We ran r²SCAN on Sr3CN2F4 in Cmmm and found that its average volume per atom is 16.3 Å³ per atom.

We ran r²SCAN, from the optical spectrum on YBiTe in P4/nmm and found that its Drude plasma energy ħω_p is 4.54 eV.

We ran r²SCAN+rVV10 on Sr3Na2O4 in R-3m and found that its density is 4.36 g cm⁻³, its energy relative to competing phases is 13 meV/atom and its cohesive energy Ec is 4.64 eV atom⁻¹.

We ran r²SCAN on ScIrTe6 in R-3 and found that its total magnetic moment per atom is 0.00 μB/atom.

When GeSiHI in P3m1 is calculated with derived from G0W0 from r²SCAN (with r²SCAN's spin-orbit coupling added), the theoretical absolute difference between the G0W0+SOC band gap and 1.7 eV is 0.19 eV.

When CuLaSb2 in Cmcm is calculated with r²SCAN+rVV10, the density is 7.49 g cm⁻³, the energy relative to competing phases is 104 meV/atom, the cohesive energy Ec is 4.23 eV atom⁻¹ and the N(EF) is 0.28 per eV per atom.

We ran r²SCAN on ZrRe2 in P63/mmc and found that its density is 14.78 g cm⁻³, its cohesive energy Ec is 7.34 eV atom⁻¹ and its N(EF) is 0.76 per eV per atom.

We ran r²SCAN on Bi4Rh6Sr in P-6m2 and found that its total magnetic moment per atom is 0.00 μB/atom.

We ran r²SCAN on IrTcSi2 in Fm-3m and found that its total magnetic moment per atom is 0.00 μB/atom.

We ran linear response in PBEsol on InLi in Pm-3m and found that its λep is 0.65.

When MoV3P4 in P63/mmc is calculated with r²SCAN, the largest atom-resolved magnetic moment is 1.22 μB, the volume magnetization μ0M is 0.00 T, the spin polarization ratio at the Fermi energy (absolute value) is 0.0 % and the magnetic energy difference ΔE = E_other − EFM (lowest-energy other order) is -48 meV per magnetic atom.

We ran HSE on CaB3C2N in C2 and found that its average volume per atom is 11.4 Å³ per atom.